We ran DFT (r2SCAN) on rhombohedral Na2Sn(SeO4)2 (R-3m) and found that its ρ_calc is 4.29 g/cm³, its energy above the convex hull of competing phases is 215 meV/atom and its cohesive energy is 3.75 eV atom⁻¹.
We ran DFT (r2SCAN) on monoclinic Na3Zn2SbO6 (C2/m) and found that its ρ_calc is 5.21 g/cm³, its energy above the convex hull of competing phases is -14 meV/atom and its cohesive energy is 3.93 eV atom⁻¹.
We ran DFT (r2SCAN) on tetragonal CaLa2S2F4 (I4/mmm) and found that its ρ_calc is 4.90 g/cm³, its energy above the convex hull of competing phases is 5 meV/atom and its cohesive energy is 5.87 eV atom⁻¹.
When monoclinic Cu2GeSe2S (Cc) is calculated with DFT (r2SCAN), the ρ_calc is 5.28 g/cm³, the energy above the convex hull of competing phases is 10 meV/atom and the cohesive energy is 3.61 eV atom⁻¹.
We ran DFT (r2SCAN) on monoclinic Ir3Ge4 (C2/m) and found that its ρ_calc is 11.72 g/cm³, its energy above the convex hull of competing phases is 53 meV/atom, its cohesive energy is 5.56 eV atom⁻¹ and its DOS(EF) is 0.43 per eV per atom.
When monoclinic TaW15B16 (C2) is calculated with DFT (r2SCAN), the ρ_calc is 15.53 g/cm³, the energy above the convex hull of competing phases is 13 meV/atom, the cohesive energy is 7.48 eV atom⁻¹ and the DOS(EF) is 0.37 per eV per atom.
When Sc15In32GaO72 (P3) is calculated with DFT (r2SCAN), the ρ_calc is 6.23 g/cm³, the energy above the convex hull of competing phases is 42 meV/atom and the cohesive energy is 5.31 eV atom⁻¹.
When orthorhombic Ni5ZrO4(BO3)2 (Pmc2_1) is calculated with r²SCAN+U, the ρ_calc is 5.27 g/cm³ and the energy above the convex hull of competing phases is 51 meV/atom.
When BaCuSF (P4/nmm) is calculated with r²SCAN+rVV10, the ρ_calc is 5.60 g/cm³, the energy above the convex hull of competing phases is -17 meV/atom and the cohesive energy is 4.90 eV atom⁻¹.
We ran DFT (r2SCAN) on Zn2C (Pn-3m) (no spin) and found that its ρ_calc is 5.38 g/cm³ and its cohesive energy is 2.96 eV atom⁻¹.
When orthorhombic Sr2CaAlO4F (Fmmm) is calculated with DFT (r2SCAN), the ρ_calc is 4.48 g/cm³, the energy above the convex hull of competing phases is 15 meV/atom and the cohesive energy is 5.76 eV atom⁻¹.
We ran DFT (r2SCAN) on monoclinic BiScO4 (P2/c) and found that its ρ_calc is 6.97 g/cm³, its energy above the convex hull of competing phases is 23 meV/atom and its cohesive energy is 5.08 eV atom⁻¹.